Simulation summary

formula; space group; method; remark; energy relative to the composition-weighted average of BeHg3Te4 and BeHg3S4 in their Amm2 forms [meV/atom]
BeHg3Te2S2; Amm2; LDA; doubtful: the cell and its end members may not have kept one structure; 51.10